Relaxed structures from a DFT study of the Cd vacancy at the Te core of the 30° Shockley partial in CdTe (F-43m)

They can include metastable forms and reference structures, such as a clean host or a free molecule. Learned potentials proposed many of the starting structures, and made any amorphous part.

The defect in the dipole's cell (Cd287Te288, charge +1, net moment 1 μB), relaxed in r2SCAN:
575
Lattice="24.8616 -22.7179 1.0841 23.4425 22.7179 -1.3517 0 0 18.5481" pbc="T T T"
Cd 33.183 11.862 -0.669
Te 30.523 10.879 -0.554
Cd 17.096 11.763 -0.556
Te 17.132 14.624 -0.552
Te 19.82 7.053 -0.491
Te 27.887 7.079 -0.457
Cd 30.543 8.052 -0.53
Te 22.486 10.841 -0.489
Cd 25.161 11.798 -0.49
Te 25.186 14.637 -0.466
Cd 19.825 15.554 -0.472
Cd 27.863 15.608 -0.513
Cd 27.952 4.248 -0.361
Cd 22.493 7.997 -0.449
Te 19.894 18.405 -0.389
Te 27.925 18.443 -0.428
Cd 22.591 19.366 -0.367
Te 30.876 -0.51 -0.119
Cd 17.315 0.428 -0.092
Cd 25.5 0.462 -0.136
Cd 33.489 0.511 -0.128
Te 20.351 -4.253 0.148
Te 28.429 -4.27 0.08
Cd 23.015 -3.315 0.07
Cd 31.107 -3.349 0.111
Te 36.629 -4.212 0.201
Cd 36.607 -7.098 0.318
Cd 15.01 -3.216 0.335
Te 17.762 -8.028 0.358
Cd 12.388 -7.025 0.578
Te 12.347 -4.211 0.639
Cd 39.34 -3.39 0.606
Te 9.737 -8.038 0.73
Cd 7.163 -3.292 0.828
Te 7.364 -0.457 0.918
Te 39.604 -0.51 0.912
Te 47.612 -0.508 0.871
Cd 44.963 0.456 0.924
Cd 4.702 0.49 1.039
Te 4.915 3.322 1.308
Cd 7.636 4.245 1.29
Cd 39.964 4.376 1.324
Te 7.67 7.098 1.425
Te 39.937 7.179 1.408
Cd 10.377 7.994 1.517
Cd 37.246 0.757 1.568
Te 13.131 3.217 1.587
Te 37.261 3.512 1.638
Cd 34.538 8.125 1.627
Te 34.533 10.938 1.643
Cd 13.075 11.793 1.635
Te 15.771 7.053 1.727
Cd 15.789 4.193 1.762
Te 31.9 7.11 1.786
Cd 18.451 7.986 1.813
Te 18.454 10.841 1.77
Te 26.51 10.858 1.828
Cd 21.137 11.778 1.826
Cd 29.178 11.824 1.769
Te 21.171 14.627 1.845
Te 29.185 14.656 1.804
Te 21.259 3.296 1.935
Cd 31.931 4.288 1.869
Te 23.862 7.072 1.876
Cd 26.53 8.023 1.86
Cd 23.855 15.583 1.856
Te 23.928 18.425 1.941
Cd 26.614 19.406 1.901
Cd 13.612 0.384 2.006
Te 29.303 3.287 1.968
Cd 23.927 4.234 1.968
Te 18.808 -0.471 2.208
Te 26.844 -0.495 2.201
Te 34.881 -0.504 2.198
Cd 21.467 0.468 2.163
Cd 29.499 0.461 2.177
Cd 24.417 -18.457 2.441
Te 24.37 -4.257 2.399
Te 32.505 -4.265 2.44
Cd 27.045 -3.329 2.38
Te 21.732 -19.433 2.515
Te 24.485 -15.621 2.529
Cd 27.171 -14.668 2.496
Te 27.189 -11.826 2.524
Cd 29.876 -10.895 2.533
Te 29.863 -8.045 2.494
Cd 24.456 -7.093 2.495
Cd 32.547 -7.126 2.542
Cd 35.196 -3.374 2.485
Cd 18.985 -3.291 2.452
Cd 19.179 -14.604 2.63
Te 35.252 -11.858 2.609
Cd 21.826 -10.856 2.577
Te 21.778 -8.024 2.561
Te 16.341 -4.268 2.62
Te 19.143 -11.782 2.684
Te 37.954 -8.051 2.653
Cd 16.41 -7.089 2.677
Cd 13.764 -10.833 2.835
Cd 40.652 -7.158 2.849
Te 13.734 -8.013 2.877
Te 40.709 -4.291 2.924
Cd 43.426 -3.374 3.016
Cd 11.098 -3.263 3.026
Cd 8.409 -7.084 3.055
Te 8.437 -4.26 3.153
Te 43.608 -0.524 3.23
Cd 40.997 0.507 3.236
Te 11.191 -0.45 3.308
Cd 8.57 0.56 3.28
Te 3.36 -0.471 3.374
Cd 0.694 0.465 3.444
Te 41.197 3.311 3.623
Te 8.948 3.361 3.657
Cd 38.593 8.127 3.733
Cd 11.699 4.232 3.793
Te 11.701 7.085 3.873
Te 35.909 7.213 3.934
Cd 35.861 4.416 3.968
Cd 14.405 7.969 4.037
Te 14.416 10.839 3.971
Cd 33.178 11.862 3.971
Te 17.221 3.3 4.135
Cd 30.538 8.051 4.107
Te 22.488 10.849 4.149
Te 30.52 10.878 4.085
Cd 17.102 11.766 4.086
Cd 25.164 11.802 4.148
Te 17.136 14.627 4.087
Cd 27.861 15.612 4.13
Te 33.29 3.318 4.192
Cd 19.894 4.24 4.241
Te 19.823 7.078 4.15
Te 27.882 7.076 4.183
Cd 22.503 8.008 4.19
Te 25.186 14.641 4.174
Cd 19.83 15.555 4.165
Te 19.899 18.407 4.247
Te 27.92 18.448 4.218
Te 25.287 3.285 4.302
Cd 27.944 4.244 4.279
Cd 22.596 19.371 4.263
Te 14.93 -0.477 4.499
Te 22.796 -0.481 4.521
Te 30.877 -0.513 4.499
Cd 25.465 0.455 4.503
Cd 33.488 0.513 4.499
Cd 17.554 0.505 4.562
Te 25.739 -19.415 4.749
Cd 28.435 -18.458 4.711
Te 28.429 -4.273 4.699
Cd 31.106 -3.352 4.742
Cd 23.002 -3.31 4.706
Cd 20.443 -18.445 4.838
Te 28.503 -15.614 4.81
Cd 31.199 -14.68 4.828
Cd 25.848 -10.885 4.841
Te 25.818 -8.045 4.805
Cd 28.498 -7.118 4.805
Te 20.329 -4.242 4.784
Te 36.63 -4.21 4.84
Te 20.483 -15.616 4.926
Cd 23.166 -14.662 4.85
Te 23.167 -11.827 4.881
Te 31.222 -11.826 4.856
Cd 33.913 -10.9 4.918
Te 33.921 -8.034 4.871
Cd 20.421 -7.075 4.875
Cd 15.003 -3.263 4.925
Cd 17.796 -10.824 5.007
Te 17.742 -7.995 5.018
Cd 36.608 -7.096 4.957
Te 15.121 -11.774 5.139
Cd 12.413 -7.104 5.229
Cd 39.341 -3.388 5.244
Te 12.392 -4.282 5.326
Te 9.736 -8.035 5.369
Cd 7.153 -3.282 5.488
Te 39.602 -0.509 5.548
Te 47.627 -0.502 5.482
Cd 44.975 0.462 5.549
Te 7.331 -0.446 5.644
Cd 4.666 0.488 5.73
Cd 12.531 0.473 5.704
Te 4.887 3.324 5.957
Cd 7.591 4.265 5.976
Cd 39.96 4.368 5.955
Te 39.935 7.171 6.032
Te 7.657 7.112 6.08
Cd 37.239 0.75 6.2
Te 12.995 3.269 6.157
Cd 10.356 8.024 6.184
Te 37.258 3.506 6.271
Cd 34.54 8.124 6.262
Te 34.54 10.936 6.277
Cd 13.075 11.798 6.279
Cd 15.728 4.103 6.393
Te 15.74 6.983 6.375
Te 31.903 7.109 6.42
Te 18.439 10.809 6.411
Cd 29.172 11.823 6.408
Te 29.186 14.656 6.443
Cd 31.935 4.287 6.503
Te 23.852 7.061 6.516
Cd 18.418 7.949 6.461
Cd 26.521 8.018 6.499
Te 26.504 10.854 6.466
Cd 21.12 11.759 6.465
Te 21.159 14.61 6.484
Cd 23.841 15.571 6.495
Cd 26.59 19.393 6.544
Te 21.249 3.281 6.585
Te 29.308 3.285 6.6
Cd 23.923 4.223 6.615
Te 23.907 18.414 6.578
Te 26.873 -0.504 6.805
Te 34.871 -0.506 6.83
Cd 21.439 0.453 6.845
Cd 29.522 0.461 6.8
Te 24.388 -4.269 7.01
Cd 27.059 -3.337 7.007
Te 18.761 -0.483 6.966
Te 21.733 -19.427 7.148
Cd 24.422 -18.457 7.073
Cd 27.172 -14.67 7.131
Te 29.858 -8.045 7.131
Cd 24.467 -7.105 7.119
Te 32.499 -4.267 7.075
Cd 35.191 -3.375 7.121
Cd 18.997 -3.314 7.115
Te 24.484 -15.619 7.163
Te 27.186 -11.826 7.16
Cd 21.838 -10.874 7.202
Cd 29.874 -10.896 7.172
Te 21.792 -8.044 7.17
Cd 32.544 -7.129 7.182
Cd 19.185 -14.636 7.252
Te 19.159 -11.816 7.286
Te 35.245 -11.835 7.256
Te 37.954 -8.047 7.293
Cd 16.395 -7.019 7.34
Te 16.303 -4.176 7.321
Cd 13.78 -10.858 7.478
Te 13.754 -8.038 7.538
Cd 40.653 -7.156 7.487
Te 40.711 -4.289 7.561
Cd 43.427 -3.37 7.649
Cd 8.412 -7.085 7.702
Cd 11.137 -3.332 7.698
Te 8.452 -4.257 7.8
Te 43.613 -0.52 7.856
Cd 41 0.509 7.87
Te 3.303 -0.484 8.026
Te 11.328 -0.505 8.049
Cd 8.668 0.491 7.987
Cd 0.649 0.473 8.084
Te 8.922 3.318 8.306
Te 41.195 3.314 8.259
Cd 38.595 8.09 8.367
Cd 11.639 4.224 8.466
Te 11.689 7.075 8.515
Cd 35.858 4.403 8.603
Te 35.904 7.199 8.568
Te 14.41 10.822 8.608
Cd 33.176 11.842 8.606
Cd 14.396 7.952 8.683
Cd 30.54 8.044 8.741
Te 30.515 10.87 8.72
Cd 17.094 11.758 8.724
Te 17.129 14.618 8.724
Te 17.137 3.198 8.789
Te 33.286 3.31 8.828
Te 19.788 7.022 8.791
Te 27.884 7.076 8.816
Cd 22.467 7.976 8.825
Te 22.469 10.822 8.785
Cd 25.145 11.784 8.784
Te 25.172 14.625 8.81
Cd 19.822 15.55 8.802
Cd 27.848 15.597 8.768
Te 25.304 3.285 8.937
Cd 19.827 4.173 8.879
Cd 27.958 4.246 8.913
Te 19.888 18.401 8.884
Te 27.901 18.432 8.853
Cd 22.583 19.367 8.902
Te 22.898 -0.502 9.114
Te 30.871 -0.515 9.138
Cd 25.548 0.46 9.117
Cd 33.485 0.506 9.138
Te 28.426 -4.274 9.338
Cd 23.05 -3.332 9.332
Te 25.727 -19.412 9.392
Cd 28.423 -18.451 9.369
Te 25.813 -8.044 9.444
Cd 28.494 -7.12 9.445
Te 20.394 -4.297 9.388
Cd 31.104 -3.354 9.379
Cd 17.566 0.456 9.393
Cd 20.443 -18.445 9.475
Te 28.495 -15.608 9.453
Cd 23.164 -14.662 9.487
Cd 31.19 -14.673 9.49
Te 23.161 -11.826 9.522
Te 31.218 -11.821 9.5
Cd 25.844 -10.886 9.479
Te 33.918 -8.035 9.513
Cd 20.453 -7.128 9.501
Te 36.628 -4.209 9.476
Te 20.479 -15.615 9.566
Cd 17.813 -10.9 9.61
Cd 33.911 -10.9 9.577
Te 17.784 -8.078 9.588
Cd 36.604 -7.094 9.595
Te 15.13 -11.815 9.774
Cd 15.075 -3.529 9.801
Cd 12.405 -7.15 9.883
Cd 39.34 -3.388 9.88
Te 9.726 -8.058 10.011
Te 12.388 -4.334 10.013
Cd 7.135 -3.302 10.139
Te 47.605 -0.506 10.125
Te 39.606 -0.509 10.183
Cd 44.957 0.461 10.189
Te 7.281 -0.47 10.273
Cd 4.633 0.494 10.356
Te 15.049 -0.706 10.522
Cd 12.385 0.498 10.528
Te 4.888 3.323 10.601
Cd 39.961 4.365 10.596
Cd 7.609 4.239 10.663
Te 7.66 7.091 10.722
Te 39.933 7.168 10.679
Cd 37.241 0.748 10.838
Te 12.979 3.269 10.801
Te 37.257 3.503 10.909
Cd 10.367 7.983 10.862
Cd 34.534 8.098 10.9
Te 34.525 10.908 10.915
Cd 13.068 11.79 10.914
Te 15.73 6.962 11.012
Te 18.434 10.799 11.045
Cd 29.167 11.807 11.045
Cd 15.733 4.077 11.097
Cd 31.934 4.277 11.142
Te 23.855 7.072 11.147
Te 31.894 7.097 11.058
Cd 18.403 7.938 11.101
Cd 26.526 8.017 11.133
Te 26.497 10.849 11.101
Cd 21.114 11.752 11.102
Te 21.153 14.603 11.119
Te 29.17 14.635 11.079
Cd 23.835 15.567 11.131
Te 21.268 3.292 11.209
Te 29.307 3.281 11.24
Cd 23.936 4.24 11.241
Te 23.899 18.41 11.214
Cd 26.581 19.392 11.18
Cd 29.521 0.456 11.446
Te 19.08 -0.556 11.545
Te 26.87 -0.499 11.466
Te 34.872 -0.507 11.468
Cd 21.686 0.496 11.46
Cd 27.063 -3.333 11.649
Cd 24.413 -18.453 11.717
Te 24.392 -4.269 11.664
Te 32.498 -4.267 11.714
Cd 19.107 -3.386 11.74
Te 21.726 -19.427 11.787
Te 24.479 -15.616 11.803
Cd 27.167 -14.666 11.776
Te 27.182 -11.823 11.8
Cd 21.829 -10.877 11.847
Cd 29.871 -10.897 11.82
Te 21.791 -8.046 11.828
Te 29.856 -8.046 11.771
Cd 24.465 -7.106 11.763
Cd 32.541 -7.129 11.824
Cd 35.19 -3.376 11.758
Cd 19.181 -14.632 11.895
Te 35.246 -11.866 11.901
Te 19.148 -11.812 11.941
Te 37.949 -8.054 11.928
Cd 16.473 -7.318 11.978
Te 16.529 -4.506 11.975
Cd 13.772 -10.926 12.113
Cd 40.648 -7.161 12.124
Te 13.769 -8.116 12.162
Te 40.706 -4.293 12.198
Cd 8.397 -7.118 12.347
Cd 43.422 -3.373 12.289
Cd 11.068 -3.299 12.343
Te 8.411 -4.302 12.439
Te 43.607 -0.523 12.499
Cd 40.995 0.506 12.511
Cd 8.571 0.445 12.646
Te 3.288 -0.485 12.662
Cd 0.638 0.473 12.719
Te 11.165 -0.547 12.825
Te 41.192 3.31 12.9
Te 8.967 3.279 12.952
Cd 38.593 8.095 13.016
Cd 35.861 4.401 13.243
Te 11.703 6.993 13.169
Te 35.904 7.197 13.211
Te 14.407 10.82 13.239
Cd 33.177 11.842 13.245
Te 15 -0.618 13.312
Cd 11.746 4.101 13.271
Cd 14.38 7.947 13.318
Te 17.192 3.218 13.43
Te 19.809 7.044 13.42
Cd 30.541 8.043 13.381
Te 22.474 10.832 13.423
Te 30.517 10.868 13.358
Cd 17.091 11.753 13.358
Cd 25.15 11.786 13.422
Te 17.129 14.615 13.359
Te 25.168 14.624 13.447
Cd 19.821 15.548 13.438
Cd 27.842 15.592 13.404
Te 33.288 3.311 13.469
Cd 19.848 4.198 13.51
Te 27.884 7.077 13.454
Cd 22.484 7.989 13.463
Te 19.888 18.4 13.521
Te 27.887 18.423 13.487
Cd 22.584 19.367 13.541
Te 25.302 3.289 13.572
Cd 27.956 4.247 13.551
Te 22.904 -0.491 13.829
Te 30.876 -0.513 13.782
Cd 17.613 0.397 13.765
Cd 25.553 0.466 13.795
Cd 33.489 0.507 13.778
Te 25.725 -19.412 14.03
Cd 28.422 -18.451 14.011
Te 28.426 -4.27 13.981
Cd 31.105 -3.351 14.019
Cd 23.064 -3.323 13.991
Cd 20.438 -18.445 14.115
Te 28.498 -15.608 14.091
Cd 23.159 -14.661 14.128
Cd 31.203 -14.694 14.139
Te 31.22 -11.837 14.139
Cd 25.839 -10.884 14.119
Te 25.812 -8.042 14.087
Cd 28.492 -7.115 14.082
Te 20.412 -4.285 14.092
Te 36.625 -4.212 14.113
Cd 15.087 -3.383 14.143
Te 20.476 -15.616 14.208
Te 23.158 -11.826 14.165
Cd 33.913 -10.914 14.216
Te 33.917 -8.045 14.151
Cd 20.455 -7.113 14.161
Cd 36.602 -7.099 14.231
Cd 17.82 -10.924 14.297
Te 17.806 -8.107 14.328
Te 15.125 -11.811 14.435
Cd 12.441 -7.158 14.493
Cd 39.338 -3.39 14.518
Te 9.749 -8.062 14.641
Te 12.457 -4.365 14.56
Cd 7.115 -3.295 14.766
Te 39.604 -0.511 14.825
Te 47.607 -0.506 14.769
Cd 44.959 0.461 14.829
Te 7.212 -0.477 14.951
Cd 4.588 0.502 15.006
Te 4.899 3.325 15.236
Cd 39.959 4.364 15.237
Cd 7.647 4.192 15.287
Te 39.934 7.166 15.323
Te 13.123 2.978 15.443
Te 7.677 7.059 15.363
Cd 37.241 0.747 15.482
Cd 10.39 7.955 15.491
Cd 34.541 8.118 15.538
Cd 13.068 11.786 15.546
Te 37.257 3.503 15.551
Te 15.764 7.009 15.633
Te 34.538 10.929 15.555
Cd 15.655 4.133 15.687
Te 31.902 7.107 15.697
Cd 18.434 7.963 15.732
Te 18.446 10.821 15.682
Te 26.504 10.852 15.738
Cd 21.125 11.766 15.74
Cd 29.172 11.816 15.681
Te 29.183 14.645 15.71
Te 21.257 3.292 15.845
Cd 31.937 4.287 15.78
Te 23.858 7.066 15.785
Cd 26.526 8.018 15.772
Te 21.159 14.615 15.757
Cd 23.841 15.572 15.77
Cd 26.589 19.387 15.817
Te 29.31 3.288 15.878
Cd 23.927 4.228 15.879
Te 23.904 18.413 15.853
Te 26.886 -0.498 16.124
Te 34.871 -0.506 16.11
Cd 21.469 0.469 16.093
Cd 29.533 0.465 16.093
Te 18.818 -0.487 16.17
Te 24.4 -4.266 16.322
Cd 27.069 -3.333 16.297
Te 21.723 -19.427 16.427
Cd 24.409 -18.452 16.353
Te 24.476 -15.615 16.442
Cd 27.164 -14.666 16.411
Te 27.18 -11.822 16.437
Cd 29.868 -10.892 16.447
Te 29.854 -8.041 16.407
Cd 24.47 -7.102 16.41
Te 32.497 -4.265 16.352
Cd 35.19 -3.376 16.396
Cd 19 -3.314 16.365
Te 11.395 -0.49 16.362
Cd 19.186 -14.647 16.547
Te 35.252 -11.887 16.535
Cd 21.835 -10.872 16.493
Te 21.798 -8.042 16.484
Cd 32.54 -7.126 16.455
Te 16.351 -4.255 16.539
Te 19.163 -11.829 16.611
Te 37.951 -8.056 16.563
Cd 16.411 -7.07 16.591
Cd 13.777 -10.861 16.765
Te 13.757 -8.047 16.831
Cd 40.649 -7.162 16.758
Te 40.708 -4.293 16.834
Cd 11.091 -3.209 16.833
Cd 43.424 -3.373 16.926
Cd 8.411 -7.1 16.962
Te 8.45 -4.284 17.045
Te 43.612 -0.524 17.14
Cd 8.867 0.384 17.163
Cd 41 0.506 17.15
Te 3.278 -0.491 17.318
Cd 0.631 0.473 17.371
Te 41.195 3.311 17.54
Te 9.025 3.246 17.584
Cd 11.813 4.057 17.652
Cd 38.594 8.112 17.652
Te 11.731 6.961 17.802
Te 35.907 7.208 17.849
Cd 35.86 4.412 17.881
Cd 14.393 7.958 17.929
Te 14.411 10.83 17.876
Te 17.183 3.263 18.03
Te 33.288 3.316 18.107
Cd 19.845 4.201 18.147
Te 14.712 -0.539 18.186
Te 25.297 3.289 18.21
Te 22.842 -0.485 18.418
Cd 28.424 -18.453 18.634
Te 25.727 -19.412 18.662
Te 28.498 -15.609 18.723
Cd 31.196 -14.679 18.74
Te 25.815 -8.041 18.733
Cd 28.495 -7.115 18.723
Cd 20.441 -18.445 18.758
Cd 23.163 -14.659 18.769
Te 23.163 -11.824 18.81
Te 31.221 -11.825 18.764
Cd 25.843 -10.882 18.759
Cd 33.914 -10.902 18.831
Te 33.92 -8.037 18.78
Cd 20.431 -7.082 18.789
Te 20.481 -15.617 18.861
Cd 17.804 -10.85 18.913
Te 15.128 -11.791 19.07
